crystal	symmetry	functional	shear modulus G [GPa]	E [GPa]	transverse contraction ratio	volumetric mass density [g/cc]	modulus of hydrostatic compression [GPa]	AU
ZnIn3AsTe4	P1	r2SCAN+rVV10	19.3	48.9	0.27	5.70	35.0	0.85